First-principles data

1. C-type Y₂O₃, complex of a substitutional Ca impurity at the Y site and a substitutional F impurity at the O site (Ca_Y–F_O), charge -1, spin 1/2, on the Y site with 6 O at a mean 2.28 Å, about C1 symmetry, nucleus: F with 1 Ca at 2.30 Å and 3 Y at 2.34 to 2.42 Å, part of the defect, 2.34 Å from the atom with the most spin: DD-PBE0 on HSE06 geometries ¹⁹F isotropic hfc constant 209 MHz, axial component b of the fluorine-19 hyperfine interaction (A∥ = a_iso + 2b) 30.9 MHz, local spin population from Voronoi analysis 0.093 electrons